DFT results

Compound	Space group	Case	Method	Remark	Result
Al3Ru2	I4/mmm, #139	vanadium dopant on a Ru site, chemical potentials bounded by the elemental phases or spontaneous vacancy formation, competing compounds not considered	PBEsol on r²SCAN geometries	not checked against measurements	heat of solution of bulk vanadium at the Ru-rich limit 1.45 eV; heat of solution of bulk vanadium at the Al-rich limit -0.22 eV
Al3Nb	I4/mmm, #139	D0₂₂ structure, equibiaxial tensile loading of the (110) plane, plane normal stress-free	RPBE	not checked against measurements; in r2SCAN an instability sets in before the peak	ideal biaxial tensile strength σid (first peak in true stress) 21.9 GPa; nominal equibiaxial strain at the stress maximum 18 %
cubic Y2O3	Ia-3, #206	Ni dopant on an Y site, charge 0, spin 1/2, on the Y site with 6 O at a mean 2.28 Å, about Ci symmetry, nucleus: Y with 6 O at 2.23 to 2.34 Å, 3.96 Å from the atom with the most spin, mean of 2 alike	DD-PBE0 on HSE06 geometries	-	N↑ − N↓ in the atom's Voronoi cell 0.000 electrons
Rh	Fm-3m	cleavage through a sheet of V on Rh sites in the (111) plane, 4.0 V per nm² or 1 per 4 primitive cells of the plane, neutral cell, cut between atomic planes 2.19 Å apart	r2SCAN	r2SCAN probably overstates the clean faces' magnetism	maximum atomic moment m_max at a rigid cleavage opening of 0.45 Å 1.10 μB; maximum atomic moment m_max at a rigid cleavage opening of 0.65 Å 1.25 μB; maximum atomic moment m_max at a rigid cleavage opening of 0.9 Å 1.36 μB; maximum atomic moment m_max at a rigid cleavage opening of 1.4 Å 1.46 μB; maximum atomic moment m_max at a rigid cleavage opening of 2.2 Å 1.52 μB; largest site magnetic moment with the two halves moved rigidly far apart 1.53 μB